First-principles data

regular silicon-silicon bond near the interface of SiO2 on Si0.5Ge0.5(001) biaxially strained to match silicon, 1.6 Å into the Si0.5Ge0.5 from interface 1, total charge 0, reaction: among the atoms of Si-Si + H2O, a step that breaks Si-Si and O-H and forms Si-O, Si-H and Si-O; HSE06 + transition-state theory with a kT/h prefactor (remark: one path at one site in one model; a more direct path may be much lower; not checked against measurements); log10 of the ZPE-corrected forward rate constant in s⁻¹ at 125 °C: -17.1; log10 of the ZPE-corrected forward rate constant in s⁻¹ at 400 °C: -4.6; log10 kr (s⁻¹, ZPE-corrected, T = 125 °C): -14.3; log10 kr (s⁻¹, ZPE-corrected, T = 400 °C): -2.9